{"formula": "Al1 Ga1 In1 P1 Sb2", "sg": "No. 20", "xc": "PBE0@PBE", "calculated E_gap [eV]": 1.40}
{"formula": "dhcp Al", "sg": "P63/mmc", "xc": "DFT (PBE)", "near-Fermi-level density of states (DOS, window half-width ≈ 0.2 eV) [states/eV per atom]": 0.417, "avg. Fermi velocity v_F [10⁵ m/s]": 12.59}
{"formula": "O2 Zr1(100) surface", "sg": "No. 29", "case": "7.9 Å film", "xc": "DFT-LDA", "conduction band minimum below the vacuum level [eV]": 4.14, "lab value": "O2 Zr1 (phase not stated): electron affinity 2.07 eV"}
{"formula": "As3 Ga4 N1", "sg": "No. 8", "xc": "PBEsol+D3", "near-Fermi-level density of states (DOS, window half-width ≈ 0.4 eV) [states/eV per atom]": 0.071}